| crystal | system | theory | remark | reaction energy to the adsorbed products, relative to the separated reactants [eV] |
|---|---|---|---|---|
| a-HfO2 (6.7 OH/nm²) | reaction [C3H7O]* + Hf(NMe2)4 → NMe2* + [C3H7O]Hf(NMe2)3 (Hf(NMe2)4 = tetrakis(dimethylamido)hafnium) at a full inhibitor layer of isopropanol (bound by iPrOH + OH* → C3H7O* + H2O; 5.0 per nm²), 1.19 nm² cell | HSE06-D3(BJ)//r2SCAN+rVV10 | not checked against measurements; one patch of a glass that a learned potential made | -0.13 |
| O-Ru(EtCp)*-modified a-SiO2 (4.1 OH per square nanometre), the chemisorbed product of O-H* + Ru(EtCp)(NC4H4) → O-Ru(EtCp)* + pyrrole | reaction Ru(EtCp)* + H2 → RuH(EtCp)* + H* (with that H on an atom that held the fragment), 1.45 nm² cell | rev-vdW-DF2//r2SCAN+rVV10 | not checked against measurements; one patch of a glass that a learned potential made; the precursor's own reaction is doubtful; the slab has a lower form | 0.53 |